DFT results

BiCrBr6 [C2] / r²SCAN+U+rVV10 / me* at 8° from [101]: 1.1 m_0 / me* along b: 3.5 m_0 / me* at 6° from [10−1]: 7.4 m_0
C12H14O4S [P21] / r²SCAN+rVV10 / effective mass mn* for electrons 3° away from the a axis: 1.9 m_0 / me* along b: 3.0 m_0 / me* at 3° from the ab-plane normal: 6.1 m_0
HgTi(AsO4)2 [C2/m] / r²SCAN / me* along b: 0.94 m_0 / effective mass mn* for electrons 2° away from the a axis: 1.9 m_0 / me* at 2° from the ab-plane normal: 40 m_0
Na2SnBr6 [P-31m] / r²SCAN+rVV10 / me* in the ab plane: 0.77 m_0 / electron effective mass along [001]: 0.59 m_0
C2H3N3S [P21/c] / r²SCAN+rVV10 / electron effective mass at 4° from the c axis: 3.8 m_0 / me* (4° from a*): 5.2 m_0 / me* along b: 6.5 m_0
SrLaAgSe3 [Pnma] / r²SCAN+rVV10 / me* along b: 0.42 m_0 / me* along a: 1.3 m_0 / electron effective mass along [001]: 6.1 m_0
BaFePoO6 [C2] / r²SCAN+U / me* (17° from a*): 1.3 m_0 / me* along b: 3.0 m_0 / electron effective mass at 17° from the c axis: 5.3 m_0
Ba2PdCl6 [P21/c] / r²SCAN+rVV10 / electron effective mass along [001]: 6.4 m_0 / me* along b: 12 m_0 / me* along a: 44 m_0
Sr3SF3 [R-3] / r²SCAN / me* in the ab plane: 1.6 m_0 / electron effective mass along [001]: 2.0 m_0
Sr2SnSe4 [P21/m] / r²SCAN+rVV10 / me* along b: 0.32 m_0 / electron effective mass at 2° from the c axis: 0.34 m_0 / me* (2° from a*): 1.1 m_0
RbKGeSeS2 [C2/m] / r²SCAN+rVV10 / me* along b: 0.80 m_0 / me* at 19° from [101]: 0.82 m_0 / me* at 5° from [10−1]: 2.5 m_0
Na6HCl5 [C2/m] / r²SCAN / me* at 2° from the ab-plane normal: 1.2 m_0 / effective mass mn* for electrons 2° away from the a axis: 2.2 m_0 / me* along b: 2.5 m_0
CuInTeO6 [P42nm] / r²SCAN / me* in the ab plane: 3.6 m_0 / electron effective mass along [001]: 21 m_0
Ba2ScO3Cl [P4/nmm] / r²SCAN / me* in the ab plane: 0.52 m_0 / electron effective mass along [001]: 1.4 m_0
CsGaCr2O8 [C2/m] / r²SCAN / me* along b: 2.6 m_0 / me* along a: 3.6 m_0
PbVI4 [C2/m] / r²SCAN+U+rVV10 / me* at 12° from the ab-plane normal: 0.99 m_0 / me* along b: 1.9 m_0 / effective mass mn* for electrons 12° away from the a axis: 2.7 m_0